Simulation summary

Task: estimate the ωB97X-D3(BJ) result for the oxidative addition (OA) saddle point of the gas-phase reaction IrH(PF3)3 + NH3 → IrH2(NH2)(PF3)3 (singlet path).
Answer: N-H distance (breaking bond) 1.47 Å, N-H Mayer bond order (breaking bond) 0.28, Ir-N distance (forming bond) 2.17 Å, Ir-N Mayer bond order (forming bond) 0.62, Ir-H distance (forming bond) 1.65 Å and Ir-H Mayer bond order (forming bond) 0.57

Task: estimate the HSE06 on r2SCAN geometries result for a Ga atom (neighbours O at 1.81, 1.89 and 1.90 Å; H at 1.62 Å; nearest metal Ga at 2.98 Å; 1.62 Å from the defect) at an O vacancy holding one H (charge +1; as H on metal; the missing O was bonded to 1 Ga and 3 Zn; nearest metals Ga at 1.8 Å, Zn at 2.3 Å, Zn at 2.4 Å, Zn at 2.5 Å and Zn at 3.6 Å) in amorphous GaZnO_x (Ga/Zn = 1/2) (remark: such values missed their lab check; a learned potential made the glass; the sign means little, as η is near 1).
Answer: quadrupole coupling C_Q of ⁷¹Ga -12.7 MHz and field-gradient asymmetry η 0.96